DFT results

Compound  Space group  Case  Theory  Density of states within about 0.4 eV of the Fermi level [states/eV per atom]
RuAg6Ir2  Immm, No. 71  -  r2SCAN  0.819
Rh5Al  Cmmm, No. 65  Zn at the Al position (Zn_Al), 1 in 6  HSE06  0.756